{"formula": "amorphous InGaZnO4 cooled from the melt at 3 K/ps", "case": "In atom (bonded to 5 O; 1.97 Å from the defect) at an O vacancy (charge +2; the missing O was bonded to 2 In, 1 Ga and 1 Zn; nearest metals In at 2.0 Å, Zn at 2.1 Å, Ga at 2.3 Å, In at 2.8 Å and In at 2.8 Å)", "xc": "r2SCAN", "remark": "such values missed their lab check, which had only other elements; a learned potential made the glass; includes a lasting rearrangement of the glass; the sign means little, as η is near 1", "quadrupole coupling C_Q of ¹¹⁵In [MHz]": -159, "field-gradient asymmetry η": 0.98}